HSE06-D3(BJ)//r²SCAN+rVV10 predicts that the reaction [C6H6N]* + ZrCl4 → Cl* + [C6H6N]ZrCl3 at a full inhibitor layer of aniline (bound by aniline + OH* → C6H6N* + H2O; 4.2 per nm²), less one molecule per cell, on amorphous HfO2 with 6.7 OH per 100 Å² of surface (1.19 nm² cell) (remark: not checked against measurements; in the adsorbed product the ligand only bridges to the surface; one patch of a glass that a learned potential made) has a reaction energy before product desorption, relative to the separated reactants of -0.83 eV.